| compound | space group | system | measured | functional | result |
|---|---|---|---|---|---|
| mercury(I) tungstate (Hg₂WO₄) | C2/c, monoclinic | - | - | r2SCAN | calculated density 9.39 g/cm^3; decomposition energy (negative if stable) -29 meV/atom; E_coh 4.39 eV atom⁻¹ |
| Ca2ThS3 | P-3m1 | - | - | PBEsol | mean atomic volume 22 Å3/atom |
| Be₂LiF₅ | C2, monoclinic | - | - | r2SCAN | net spin moment 0.0 μB/atom |
| CuAuBr4 | P42/m | - | - | r2SCAN+rVV10 | principal EFG component Vzz at Br 49.94 10²¹ V/m²; field-gradient asymmetry (Vxx − Vyy)/Vzz at the Br nucleus 0.54; ν_NQR(⁷⁹Br) 195.1 MHz; ⁷⁹Br nuclear quadrupole coupling constant 372.8 MHz |
| NaKSe₃ | Cmc2₁, orthorhombic | - | - | r2SCAN | computed bandgap 0.6 eV |
| Ta₂LiS₄ | P3̄m1, trigonal | - | - | PBEsol with the coupling to phonons | electronic specific heat coefficient γ 8.53 mJ/(mol K²) |
| SrRa₃ | Pm3̄m, cubic | - | - | r2SCAN | mean atomic volume 70 Å3/atom |
| SrTm2UO7 | Cmcm | - | - | r2SCAN | decomposition energy (negative if stable) 76 meV/atom |
| beta-trimagnesium diarsenide | P3̄m1, trigonal | - | Mg3As2 (Mn2O3 type, Ia-3): density 3.148 g/cm³; Mg3As2 (cubic, Ia-3): band gap 2.6 eV | HSE06 | computed direct gap Eg^dir 1.69 eV; calculated density 3.49 g/cm^3; decomposition energy (negative if stable) 22 meV/atom |
| Ga₂Ra₃N₄ | Pnna, orthorhombic | - | - | r2SCAN | computed direct gap Eg^dir 1.54 eV |
| LaZrTaO6 | P321 | - | - | DD-r2SCANH with spin-orbit coupling | computed bandgap 6.6 eV |
| RhI₂Cl | Cmc2₁, orthorhombic | - | - | r2SCAN+rVV10 | DOS effective mass of electrons mde 1.71 m_e; m*e along the lightest axis 1.26 m_e; heaviest principal electron mass 3.10 m_e; CB to CB+1 separation ΔE at the CBM k-point 0.28 eV; density of states effective mass of holes mdh 3.45 m_e; effective hole mass mh* along the direction of smallest mass 2.14 m_e |
| CoLaH₃ | Pm3̄m, cubic | - | - | r2SCAN | computed bandgap 0.0 eV |
| MgNaP | P4/nmm, tetragonal | temperature: 300 | - | r2SCAN | phonon thermal conductivity κph in the direction where it is highest, from the Boltzmann equation with r2SCAN at 300 K 2.85 W m⁻¹ K⁻¹; lattice contribution to the thermal conductivity along the least conducting axis at 300 K, calculated by solving the BTE with the r²SCAN functional 1.73 W m⁻¹ K⁻¹; max-to-min anisotropy ratio of the phonon thermal conductivity at 300 K from r²SCAN BTE calculations 1.65; isotope-pure κph at T = 300 K, averaged over directions (BTE, r2SCAN) 2.51 W m⁻¹ K⁻¹; ⟨Γ/ω⟩ (phonon BTE, r2SCAN, 300 K) 5.4 %; Λ at κ_cum/κL = 0.5 (r2SCAN phonon BTE, 300 K) 4.7 nm |
| Ba2CrS2Br2 | I4/mmm | - | - | r2SCAN+rVV10 | conduction-band effective mass 0.65 m_e |
| CdZnO₄H₄ | P3̄m1, trigonal | - | - | r2SCAN+rVV10 | net spin moment 0.0 μB/atom |
| AcBiI | Cmcm | - | - | r2SCAN+rVV10, for the best-conducting or the mean polarisation | ħω at interband Im ε = 1 (best-conducting or mean polarization) 0.42 eV; lowest plasmon energy (best-conducting or mean polarization) 11.14 eV |
| ZnNaP | P4/nmm, tetragonal | - | - | DD-r2SCANH with spin-orbit coupling | DD-r²SCANH direct–fundamental gap difference Eg,dir − Eg 0.00 eV |
| Sn₃CaS₄ | Cmc2₁, orthorhombic | - | - | r2SCAN+rVV10 | E_form -1.0 eV atom⁻¹ |
| Ir2P | Fm-3m | - | - | linear response in PBEsol | dimensionless e-ph coupling constant 0.25 |
| WBeN₂ | R3m, rhombohedral | - | - | B3LYP | net spin moment 0.0 μB/atom |
| BaSb₂Xe₅F₂₂ | Fmmm, orthorhombic | - | - | r2SCAN, at 0 K, by one route | Ps 0.0 μC/cm2 |
| AuNa₃O | Pm3̄m, cubic | - | - | r2SCAN | computed bandgap 1.4 eV |
| GaTi₄N₂H | P3m1, trigonal | - | - | PBEsol | mean atomic volume 11 Å3/atom |